crystal & space group & case & method & remark & result \\
\hline
AlGa$_2$InSb$_4$ & Pmm2, no. 25 & Ge incorporated on the Sb sublattice (next to 2 Ga and 2 In), 12.5% Ge & DFT (r2SCAN) & - & computed largest energy gap near the Fermi level 0.451 eV; computed HOMO-LUMO gap 0.000 eV \\
Si$_2$CGe(11$\bar{2}$0) & P3m1, no. 156 & 5.2 Å film & DFT (PBE) & - & average DOS within approximately ±0.2 eV of the Fermi level 0.470 states/eV per atom \\
Hf$_4$Se$_3$STe$_4$ & - & 2D form & WC & - & electron work function 4.81 eV \\
SnPbO$_2$ & P4mm, no. 99 & 2D form, 1 layer & MACE-MPA-0 (machine-learned potential) & doubtful: it includes the strain energy of another functional's geometry & formation energy per atom -1.31 eV per atom \\
Ga$_2$YN$_3$ & Cmc2$_1$, no. 36 & - & hybrid DFT (HSE06) & - & computed energy gap 3.69 eV \\
Ti & P6/mmm & neutral Ti vacancy (14-fold site), 36-atom cell, from the pure elements & DFT (PBEsol) & - & E$_f$ 3.29 eV \\
ordered MoS$_{0.5}$Se$_{1.5}$ & P3m1, no. 156 & Re incorporated on the Mo sublattice (next to 6 Se), 1 in 8 & DFT (PBE) & - & computed largest energy gap near the Fermi level 0.535 eV; computed HOMO-LUMO gap 0.000 eV \\
CdCl$_2$ & R$\bar{3}$m, no. 166 & 2D form, 1 layer & PBE+D3(BJ) & - & cleavage energy 0.19 J/m² \\